Calculated properties

Formula; System; Method; Remark; Result
surface reaction H2O2_ads → OOH_ads + H_ads on Rh(111) with 11.9 × 10¹⁴ cm⁻² of preadsorbed O; slab area 1.01 × 10⁻¹⁴ cm² per cell; harmonic transition-state theory on r2SCAN+rVV10//rev-vdW-DF2; "the same calculation in rev-vdW-DF2 missed its lab check on clean surfaces' barriers; the slab's lower magnetic state isn't used"; "log10 of the forward rate constant in s⁻¹ (200 °C) 1.8; log10 of the forward rate constant in s⁻¹ (300 °C) 3.7; log10 of the forward rate constant in s⁻¹ (400 °C) 5.0; log10 of the reaction probability per collision from the gas (300 °C, if the layer doesn't block it) -4.9"
formation of Ru(PF3)4* and PF3* from Ru(PF3)5* on the (0001) facet of Ru already carrying 1.9 PF3* per nm²; slab area 1.59 × 10⁻¹⁴ cm² per cell; harmonic transition-state theory on optB88-vdW//rev-vdW-DF2; "the same calculation in rev-vdW-DF2 missed its lab check on clean surfaces' barriers; the saddle is mainly another motion than the bond's breaking; may be too fast, as any rise to the separated fragments isn't counted; further bonds break past the saddle"; "log10 of the forward rate constant in s⁻¹ (200 °C) 7.8; log10 of the forward rate constant in s⁻¹ (300 °C) 8.3; log10 of the forward rate constant in s⁻¹ (400 °C) 8.7"